First-principles data

## bare a-Al2O3, C atom (bonded to 3 H and N; one of 2 alike) of intact adsorbed SiMe3(NMe2), adsorbate coverage of 0.90 per nm²
PBEsol ΔSCF on r2SCAN+rVV10 geometries results
remark: not checked against measurements; one small patch, and a learned potential made the glass; at best metastable, as a reacted form is lower
core-level C 1s binding-energy shift (relative to C bonded to 3 H and N in gaseous SiMe3(NMe2)): 0.54 eV

## 4H-SiC [P63mc], S on C's site next to Sc on Si's site, 4H polytype, charge +1, on the C site with 4 Si at 1.89 Å and the Si site with 4 C at 1.88 to 1.89 Å, atom: C with 3 Si at 1.82 to 1.85 Å and 1 Sc at 2.07 Å, 2.1 Å from the defect
HSE06 ΔSCF on r2SCAN geometries results
remark: such values missed their lab check
core-level C 1s binding-energy shift (relative to the same site in the perfect crystal): -0.73 eV
core-level C 1s binding-energy shift (relative to the mean over C's sites in the perfect crystal): -0.76 eV

## β-Si3N4(0001) with 6.0 NH2 and 6.0 NH per nm², C atom (in a molecule with no bond to the surface; bonded to 3 H and C; one of 9 alike) of intact adsorbed Ta(NtBu)(NEt2)3, coverage 0.67 per nm²
HSE06 ΔSCF on r2SCAN+rVV10 geometries results
remark: not checked against measurements
core-level C 1s binding-energy shift (relative to C bonded to 3 H and C in gaseous Ta(NtBu)(NEt2)3, a mean over 9 such atoms): -0.79 eV

## hydroxylated α-quartz SiO2(0001) (9.7 geminal OH/nm²), C atom (in C12H33HfN4; bonded to 2 H, N and C; C-N 1.45 Å, C-C 1.53 Å; one of 3 alike) of reacted Hf(NEtMe)4 (turned into C12H33HfN4 (with H from the slab, on O)), adsorbate coverage of 0.70 per nm²
PBEsol ΔSCF on r2SCAN+rVV10 geometries results
remark: not checked against measurements; other products may be lower
core-level C 1s binding-energy shift (relative to C bonded to 2 H, N and C in gaseous Hf(NEtMe)4): -0.18 eV